DFT results

monoclinic Ca2Rh2InSn3 (Cm) by r2SCAN → resistivity times mean free path along worst axis 21.6 ×10⁻¹⁶ Ω m²
tetragonal Cr3Ru (P4/mmm) by r2SCAN → resistivity times mean free path along worst axis 16.4 ×10⁻¹⁶ Ω m², spin polarisation of current 26 %
monoclinic La6Ge2AsTe3 (C2/m) by r²SCAN+rVV10 → resistivity times mean free path along worst axis 51.7 ×10⁻¹⁶ Ω m²
orthorhombic TlBa3I2 (Immm) by r²SCAN+rVV10 → resistivity times mean free path along worst axis 116 ×10⁻¹⁶ Ω m²
tetragonal MgFeRh2C (P4/mmm) by r2SCAN → resistivity times mean free path along worst axis 24.7 ×10⁻¹⁶ Ω m²
LiYb2Pt2 (Immm) by r2SCAN → resistivity times mean free path along worst axis 20.5 ×10⁻¹⁶ Ω m²
Mg5ZnIn2 (P63/mmc) by r2SCAN → resistivity times mean free path along worst axis 29.3 ×10⁻¹⁶ Ω m²
monoclinic Sc2Zr3TaN6 (C2/m) by r2SCAN → resistivity times mean free path along worst axis 15.6 ×10⁻¹⁶ Ω m²